| formula | space group | case | method | remark | result |
|---|---|---|---|---|---|
| amorphous In-Ga-Zn oxide (In:Ga:Zn = 5:1:6) | - | Zn atom (bonded to 4 O; 3.58 Å from the defect) at interstitial H (charge -1; as a hydroxyl; nearest metals Zn at 2.4 Å, Zn at 2.4 Å, Zn at 2.4 Å, Ga at 2.6 Å and In at 2.7 Å) | r²SCAN | such values missed their lab check; a learned potential made the glass; it may ionize in a larger cell; metals trap two of the electrons, and in HSE06 such forms are almost never as stable as charge +1; includes a lasting rearrangement of the glass | C_Q(⁶⁷Zn) 16.4 MHz; quadrupole asymmetry parameter η 0.49 |
| reaction Si3H8* → SiH3SiHSiH3* + H* on Si-terminated tetragonal MoSi2(112) precovered with 3.6 (Cp) per nm² | - | 1.65 nm² cell | harmonic transition-state theory on RPBE//rev-vdW-DF2 | the barrier may be too high, as the path starts above the reactants' lowest state; the layer rearranges into a higher form than its reference, and a lower one may exist; the search may have missed a lower arrangement of the layer; the reactant is unbound in this method, so this means little | log10(k1/s⁻¹), forward step, T = 200 °C -12.0; log10(k1/s⁻¹), forward step, T = 300 °C -7.9; log10(k1/s⁻¹), forward step, T = 400 °C -5.0 |
| Si2H6 adsorbed on Si-terminated Mo3Si(110) precovered with 7.4 Br per nm² | - | 1.35 nm² cell | rev-vdW-DF2 | this method missed its lab check on clean surfaces | adsorption energy E_ads (negative = bound) -0.30 eV |
| m-zirconium oxide | - | complex of substitutional Sc on the Zr site and substitutional Cl on the O site, charge -1, spin 1/2, on the O site with 3 Zr at a mean 2.09 Å, about C1 symmetry, nucleus: Zr with 6 O at 2.11 to 2.28 Å and 1 Cl at 2.44 Å, with the most spin | r2SCAN on HSE06 geometries | hardly checked against measurements for such a metal; the orbital term is left out, and may be large; the isotropic part lacks core polarization; in a test radical the isotropic part was over 25% off the all-electron value | ⁹¹Zr anisotropic hyperfine coupling constant b (A∥ = a + 2b) -8.48 MHz |
| aqueous [VO(C2O4)(H2O)3] | - | distorted octahedral, doublet, ligand bound by 2 carboxyl O; ligand, in any protonation state: oxalate | B3LYP-D4/C-PCM with no outer waters | - | highest harmonic vibrational frequency 3833 1/cm |
| ferroelectric LiNbO3 | R3c | Pt on Nb's site | r²SCAN | - | Q_Bader(Pt), q = -1 1.72 e; Q_Bader(Pt), q = -2 1.47 e |
| the aqueous cleavage of the Ga-O bond of GaF2(H2O)-OGa(OH)2(H2O) (a cluster model of Ga2O3) by acid hydrolysis with H3O⁺ | - | 3 further explicit waters, etchant at 1 mol/L, hydrolysis | ωB97M-V/SMD//B3LYP-D4 | this method missed its lab check; the change with temperature is unreliable; the metal has fewer neighbors than in many solids, so may react far more easily than its film; the metal may hold too few waters; ωB97M-V's barriers on metals are below measured ones; forms with a further bridge, which can be much lower, were left out | overall free-energy barrier ΔG‡ (80 °C, largest climb from the reactants or any earlier minimum) 49.8 kJ/mol; decadic logarithm of the Eyring–Polanyi rate per bond in s⁻¹ at 80 °C with etchant at 1 mol dm⁻³ 5.5; overall free-energy barrier ΔG‡ (160 °C, largest climb from the reactants or any earlier minimum) 52.3 kJ/mol; decadic logarithm of the Eyring–Polanyi rate per bond in s⁻¹ at 160 °C with etchant at 1 mol dm⁻³ 6.6 |
| short-circuited Ru(0001)/Pca2_1-Hf0.5Zr0.5O2(111)/Ru(0001) heterostructure | - | 6 cation planes thick, ordered alloy, hcp Ru strained to fit the film, abrupt single-domain model, polarization counted from cubic fluorite, with Hf in place of all the outermost cations at its top interface, polarized away from the top interface, at the interface that the polarization points away from | r2SCAN+rVV10 | not checked against measurements | O(film)–Ru(electrode) contacts per unit interface area 11.0 per nm²; shortest O(film)–Ru(electrode) distance 1.98 Å; average length of interfacial contacts between O atoms of the film and Ru atoms of the electrode 2.20 Å; Hf(film)–Ru(electrode) contacts per unit interface area 33.1 per nm²; shortest Hf(film)–Ru(electrode) distance 2.98 Å; average length of interfacial contacts between Hf atoms of the film and Ru atoms of the electrode 3.43 Å |
| Y3Al5O12 garnet | - | substitutional Br on the O site | r²SCAN | - | N_unpaired (q = +5) 0.0; N_unpaired (q = +4) 1; N_unpaired (q = +2) 1; N_unpaired (q = +1) 0.0; N_unpaired (q = 0) 1; local magnetic moment on the Br atom in charge state +4, within its PAW sphere 0.30 Bohr magnetons |
| amorphous GaZnO_x (Ga/Zn = 5/1) | - | Ga atom (with a share of the trapped electrons; neighbours O at 1.90, 1.93 and 2.04 Å; nearest metal Ga at 2.51 Å; 2.11 Å from the defect) at an O vacancy holding one H (charge -1; as H on metal; the missing O was bonded to 3 Ga; nearest metals Ga at 1.6 Å, Ga at 2.1 Å, Ga at 2.2 Å, Zn at 3.2 Å and Ga at 3.6 Å) | r²SCAN | such values missed their lab check; a learned potential made the glass; metals trap two of the electrons | gallium-71 quadrupolar coupling C_Q 33.4 MHz; quadrupole asymmetry parameter η 0.23 |
| Al-doped α-Ga2O3 (space group R-3c), 1.56% Al on the Ga sublattice, 6.5×10²⁰ cm⁻³ | - | periodic array of neutral dopants, at the undoped r2SCAN lattice, no spin-orbit coupling | LAK on r2SCAN geometries | not checked against measurements | ratio of free-carrier concentration in the host bands to dopant concentration 0.00 |
| diamond cubic Si | Fd-3m | Au on Si's site next to interstitial Na, net spin 0 μB at charge 0 and 1 μB at charge -1, in a metastable form at charge 0 | HISS | the spin is unsure; a lower electronic state was found; such values missed their lab check | lattice relaxation energy in charge state 0, starting from the relaxed structure of charge state -1 0.22 eV; Huang–Rhys factor for lattice relaxation after the charge-state change -1 → 0, evaluated in charge state 0 12; effective mode energy in charge state 0, one-dimensional 0/-1 configuration coordinate 18 meV; lattice relaxation energy in charge state -1, starting from the relaxed structure of charge state 0 0.14 eV; Huang–Rhys factor for lattice relaxation after the charge-state change 0 → -1, evaluated in charge state -1 9.7; effective mode energy in charge state -1, one-dimensional 0/-1 configuration coordinate 15 meV |
| regular O atom near the interface of Al2O3 on cation-terminated In0.5Ga0.5As(001) | - | 0.8 Å into the amorphous Al2O3 from interface 2, the lower cation-terminated (001) face of In0.5Ga0.5As against Al2O3, total charge +1, reaction: H in a bond of the channel → H on the interface's O | HISS + transition-state theory with a kT/h prefactor | one path at one site in one model; the bonds that change differ from those named; not checked against measurements | common logarithm of the forward rate coefficient in s⁻¹, with zero-point correction, at 125 °C -0.1; common logarithm of the forward rate coefficient in s⁻¹, with zero-point correction, at 400 °C 5.4 |
| Al/Nb co-doped orthorhombic Pbcn HfO2 with 6.25% Al and 6.25% Nb on the cation sites | - | clamped to the polar phase's (001) plane at 0% biaxial strain, in its own lowest orientation, one quasi-random Hf28Al2Nb2O64 cell | GGA-PBEsol | not checked against measurements | ΔE vs. polar Pca21 film 55.0 meV per formula unit |
| a 3-atom Ta cluster on bare CoSi2(111), ending in a Si-Co-Si trilayer | - | lowest form found, unreacted with the surface | RPBE | the same calculation in r2SCAN+rVV10 missed its lab check; a much lower form counts as reacted only by a slightly stretched bond; rests on an intact structure that is metastable against reacting with the surface | cluster binding energy per atom vs. separated adatoms on the surface (positive = bound) -0.63 eV; adatom detachment energy (one atom, final state an isolated adatom) 0.29 eV; formation energy per atom relative to the bulk metal 0.59 eV; mean adsorption energy per atom relative to free atoms (positive = exothermic) 6.88 eV |
| reaction Al(iPr-amd)I2* → AlI2* + iPr-amd* on Al/Cu-terminated θ-CuAl2(101) | - | iPr-amd: N,N'-diisopropylacetamidinate | optB88-vdW//rev-vdW-DF2 | this method puts whole depositions too far uphill | reaction energy for separately adsorbed reactants and products 0.22 eV |
| dihafnium silicide | I4/mcm | C on Si's site near Si on Hf's site | r²SCAN | not checked against measurements | ΔEf relative to the most stable C site (Hf-rich limit set by E_f = 0 for a native defect) 6.22 eV; ΔEf relative to the most stable C site (Si-rich limit set by E_f = 0 for a native defect) 2.04 eV; ΔEf relative to the most stable C site (midpoint chemical potentials) 3.15 eV |
| reaction Al(N(CH3)2)3* → Al(N(CH3)2)2* + N(CH3)2* on Al/Ni-terminated NiAl(110) precovered with 21.9 Ni per nm² | - | 1.64 nm² cell | harmonic transition-state theory on r2SCAN+rVV10//rev-vdW-DF2 | the same calculation in rev-vdW-DF2 missed its lab check on clean surfaces' barriers; may include the slab's own magnetism; the program warned about an electronic state; may be too fast, as any rise to the separated fragments isn't counted | log10(k1/s⁻¹), forward step, T = 200 °C 7.0; log10(k1/s⁻¹), forward step, T = 300 °C 8.1; log10(k1/s⁻¹), forward step, T = 400 °C 8.9; log10 of the reactive sticking probability at 300 °C 0.0 |
| a shorted capacitor of wurtzite Al0.86Sc0.14N (0001) between N-ended WN(0001) electrodes | - | 8 cation planes thick, ordered alloy with zigzag chains of the rarer cation, NiAs-type WN strained to fit the film, abrupt single-domain model, planes counted from the interface that the polarization points away from | r2SCAN+rVV10 | not checked against measurements; an electrode reconstructed | average cation Bader charge in cation layer 7 2.32 e; average cation Bader charge in cation layer 8 2.34 e |
| fluorinated bixbyite In2O3(111), with 3.4 bridging F per nm² | - | recoil ejection of O from the surface, kick 50° from the outward normal at a random open azimuth to the O atom, which has 3 O-In bonds to the surface and lies 0.63 Å below the highest atom, 1.78 nm² cell at 0 K | r2SCAN molecular dynamics | not checked against measurements | estimated final outward KE of ejected O following a recoil of 7.463 eV 0.04 eV; estimated final outward KE of ejected O following a recoil of 8.454 eV 0.77 eV; estimated final outward KE of ejected O following a recoil of 14.09 eV 4.48 eV |
| a free-standing (101) film of 6 cation layers cut from tetragonal (P42/nmc) HfO2 | - | indexed on a 3.6 × 3.6 × 5.2 Å cell, with 2 H2O taken up on each face, doped with 2 N for O and 1 O vacancy per 45 Å² cell, dopants in the middle layers | r2SCAN on r2SCAN+rVV10 geometries | not checked against measurements; sensitive to the arrangement of H; its sign can depend on which middle layer the dopants took | doping-induced change in the vacuum-level step (face with the higher undoped vacuum level minus face with the lower) 0.49 eV |
| the reaction Al(iPr-amd)(CH3)* → Al(iPr-amd)* + CH3* on Al/Cu-terminated η2-CuAl(001) (axes b < c < a) | - | iPr-amd: N,N'-diisopropylacetamidinate | RPBE//rev-vdW-DF2 | this method puts whole depositions too far uphill | reaction energy for separately adsorbed reactants and products 0.12 eV |
| SiCl2SiCl3 on Si/Ti-terminated Ti5Si3(0001) | - | - | rev-vdW-DF2 | the program warned about an electronic state; some starts fell apart, so it may be short-lived | total net Bader charge summed over the adsorbate atoms -0.94 e; work function change upon adsorption at one adsorbate per 1.44 nm² 0.29 eV; highest harmonic wavenumber of the adsorbate 553 1/cm |
| V_O–H complex near the Al2SiO5/GaN(0001) interface | - | 1.1 Å into the amorphous Al2SiO5 from interface 2, the N face, (000-1), of GaN against Al2SiO5 | r²SCAN | one site in one model; a lower structure may be missing; the passivant doesn't stay bonded at the defect; includes a wider rearrangement of the stack; its depth differs with its charge; not checked against measurements | energy gain upon attaching an isolated hydrogen atom with the electron chemical potential at the VBM of GaN 4.71 eV; energy released on binding a free H atom with the Fermi level in the middle of the GaN band gap 3.53 eV |
| BP | F-43m | in shear on (111) along [11-2], other stresses relaxed | r²SCAN | - | E_strain at shear strain γ = 21% 208.6 meV/atom; E_strain at shear strain γ = 24.5% 270.3 meV/atom; E_strain at shear strain γ = 28% 336.1 meV/atom; E_strain at shear strain γ = 31.5% 404.4 meV/atom; E_strain at shear strain γ = 35% 475.2 meV/atom; E_strain at shear strain γ = 38.5% 547.5 meV/atom |
| amorphous GaZnO_x (Ga/Zn = 1/1) | - | O atom (neighbours Ga at 1.84 Å (which has 4 O), Zn at 1.98 Å (4 O), Zn at 2.01 Å (3 O); 2.67 Å from the defect) at an O vacancy holding two H (charge 0; as two H on metals; the missing O was bonded to 1 Ga and 2 Zn; nearest metals Ga at 1.8 Å, Zn at 2.0 Å, Zn at 2.1 Å, Zn at 2.8 Å and Zn at 3.7 Å) | LAK on r2SCAN geometries | such values missed their lab check; a learned potential made the glass | ¹⁷O quadrupole coupling constant (C_Q) 5.05 MHz; quadrupole asymmetry parameter η 0.47 |
| amorphous InGaO_x (In/Ga = 1/5) | - | Ga atom (bonded to 5 O; 2.34 Å from the defect) at interstitial H (charge -1; as H on metal; nearest metals Ga at 1.5 Å, In at 2.3 Å, Ga at 2.3 Å, Ga at 3.5 Å and Ga at 3.5 Å) | r²SCAN | not checked against measurements; a learned potential made the glass; usually not the lowest form at this charge; includes a lasting rearrangement of the glass; without the cell's charged background, about 0.2 eV higher per unit of positive charge; with the core hole its sign may differ | Ga 1s BE shift (initial state only) vs. mean Ga BE of the defect-free film -0.13 eV; initial-state Ga 1s core-level binding energy shift relative to the same atom in the defect-free structure -0.19 eV |
| CH3CH2I on Cl/Mo(110) at an Cl precoverage of 8.9 atoms/nm² | - | 1.12 nm² cell | rev-vdW-DF2 | - | total net Bader charge summed over the adsorbate atoms 0.02 e; work-function difference between the surface with and without the adsorbate -0.05 eV; highest harmonic wavenumber of the adsorbate 3065 1/cm |
| niobium diboride | P6/mmm | Pt diffusing interstitially | PBEsol on r2SCAN geometries | not checked against measurements | Em in the (001) plane 4.49 eV; upper bound on the migration barrier for three-dimensional diffusion 4.53 eV; highest saddle-point energy along the Pt diffusion path relative to bulk Pt 11.34 eV; energy of the true interstitial relative to the lowest-energy configuration, in which it occupies a host site 4.41 eV; activation energy for migration as a true interstitial, with no stop on a host atom's site 0.08 eV |
| carbon | Fd-3m | complex of a H interstitial defect and Sn at a substitutional site, net spin 0 μB at charge +1 and 1 μB at charge 0 | HISS | the pair isn't bound at some charges; one vibration describes it poorly; such values missed their lab check | Huang–Rhys factor for lattice relaxation after the charge-state change 0 → +1, evaluated in charge state +1 13; effective mode energy in charge state +1, one-dimensional +1/0 configuration coordinate 133 meV; Huang–Rhys factor for lattice relaxation after the charge-state change +1 → 0, evaluated in charge state 0 8.4; effective mode energy in charge state 0, one-dimensional +1/0 configuration coordinate 110 meV; free-to-bound emission linewidth at 0 K (hole capture in charge state 0) 0.25 eV |
| Σ19 (331)[1-10] symmetric tilt grain boundary in fcc Ir | - | pulled along its normal at 0 K with the lateral lattice held, 28-site bicrystal 2.7 Å across at its narrowest with boundaries 13 Å apart, 450 eV cutoff, strain counted from the clean bicrystal's length, tension positive | GGA-PBEsol | - | σn at ε = 15.75% 39.2 GPa |
| polar orthorhombic ZrO2 (Pca2₁) with N on 3.12% of anion sites, charge-compensated by vacancies on 1.56% of O sites | - | (111) film at -2% biaxial strain, Zr32O61N2 cell, lowest unconstrained path found for polarization reversal in 32 formula units | GGA-PBEsol | not checked against measurements | ferroelectric switching barrier 23.0 meV per formula unit |